Formula & Symmetry & Case & Functional & Remark & Result \\
\hline
CuSnO2 & - & sheet & PBE+D3(BJ) & - & maximum site-projected spin moment 0.634 μ_B \\
MgCuO3 & R-3 & - & r²SCAN & - & maximum site-projected spin moment 0.537 μ_B \\
AuBe5-type ZrNi5 & F-43m & Au substituting for Ni (16-fold site), 1 in 20 & GGA-PBEsol & - & maximum site-projected spin moment 0.104 μ_B \\
SrCrO2 & P4/mmm & - & PBE+rVV10L+U & - & maximum site-projected spin moment 3.543 μ_B \\
spinel CdCr2Se4 & Fd-3m & - & LAK & - & maximum site-projected spin moment 3.197 μ_B \\
TiAlO3 & R3c & - & HSE03 & - & maximum site-projected spin moment 0.702 μ_B \\
KTiPBr & #160 & (11$\bar{2}$0) facet, 5.7 Å film & DFT-LDA & doubtful: the cells may differ in a second way, such as a distortion that only some of them made, so their differences needn't come from the stated change & maximum site-projected spin moment 0.478 μ_B \\
K2NiF4-type potassium tetrafluoromanganate(II) & - & (001) facet, 19.7 Å film & GGA-PBEsol & - & maximum site-projected spin moment 4.112 μ_B \\
body-centered tetragonal carbon & - & neutral V$_{\mathrm{C}}$, 32-atom cell & GGA-PBE & - & maximum site-projected spin moment 0.316 μ_B \\
A15 V$_3$Al & - & - & GGA-PBEsol & - & maximum site-projected spin moment 0.196 μ_B \\
chromium niobate & #119 & (100) facet, 7.7 Å film & r²SCAN & - & maximum site-projected spin moment 2.716 μ_B \\
SiO2 & Fddd & neutral Si vacancy, 36-atom cell & GGA-PBEsol & doubtful & maximum site-projected spin moment 0.793 μ_B \\
FeCo$_2$ & #164 & (11$\bar{2}$0) facet, 3.7 Å film & GGA-PBEsol & - & maximum site-projected spin moment 2.858 μ_B \\
MnCr2O4 & I41md & - & DFT-LDA & - & maximum site-projected spin moment 4.024 μ_B \\
ordered Si$_{0.5}$Ge$_{2.5}$N$_4$ & #6 & neutral V$_{\mathrm{Ge}}$ (site 1 of 5), 28-atom cell & r²SCAN & doubtful & maximum site-projected spin moment 0.658 μ_B \\
ordered Ge$_{0.125}$Si$_{0.875}$ & #6 & neutral V$_{\mathrm{Ge}}$, 32-atom cell & LAK & - & maximum site-projected spin moment 0.250 μ_B \\
MgCoGeO$_4$ & #74 & - & BLYP & - & maximum site-projected spin moment 2.521 μ_B \\
MgI$_2$O$_6$ & #4 & F$_{\mathrm{O}}$ (site 1 of 6), 4.17% F & GGA-PBE & doubtful & maximum site-projected spin moment 0.382 μ_B \\
ordered Mo$_{0.5}$W$_{0.5}$PO$_5$ & #99 & - & GGA-PBEsol & - & maximum site-projected spin moment 0.958 μ_B; E$_{mix}$ (ref. MoPO$_5$ and WPO$_5$, both P4/n) -7.014 meV atom⁻¹ \\
rokühnite (H$_4$FeO$_2$Cl$_2$) & - & - & GGA-PBE & - & maximum site-projected spin moment 3.568 μ_B \\
CsCuCl2Br & Cmcm & (100) surface, 10.8 Å film & GGA-PBEsol & - & maximum site-projected spin moment 0.524 μ_B \\
Na6MnCl8 & Fm-3m & - & GGA-PBE & - & maximum site-projected spin moment 4.396 μ_B \\
VCrO$_2$Cl$_2$ & - & ultrathin sheet & RPBE+U & - & maximum site-projected spin moment 3.106 μ_B \\
half-Heusler ZrCoBi & - & neutral Bi$_{\mathrm{Co}}$, 24-atom cell & GGA-PBE & - & maximum site-projected spin moment 0.001 μ_B \\